{"formula": "bare TiN(100)", "case": "reaction C2H2N3* + H2 → triazole + H* at a full inhibitor layer of 1,2,4-triazole (bound by triazole → C2H2N3* + ½ H2; 5.6 per nm²), 1.78 nm² cell", "xc": "RPBE//r2SCAN+rVV10", "remark": "r2SCAN+rVV10 missed its lab check on layers' densities and losses", "final-state energy with products adsorbed, relative to reactants at infinite separation [eV]": 1.09, "ΔE, separated reactants → separated products [eV]": 0.44, "ΔE_des (gaseous product) [eV]": -0.65}
{"formula": "dried amorphous SiO2, with strained, exposed Si and 1.4 free OH per nm²", "case": "reaction [C4H9S]* + Ru(tmm)(CO)3 → [C4H9S]Ru(tmm)(CO)2* + CO (Ru(tmm)(CO)3 = tricarbonyl(trimethylenemethane)ruthenium) at a full inhibitor layer of butanethiol (bound by BuSH → C4H9S* + H*; 0.7 per nm²), 1.45 nm² cell", "xc": "rev-vdW-DF2//r2SCAN+rVV10", "remark": "not checked against measurements; one patch of a glass that a learned potential made; the slab has a lower form", "final-state energy with products adsorbed, relative to reactants at infinite separation [eV]": 0.36, "ΔE, separated reactants → separated products [eV]": 0.55}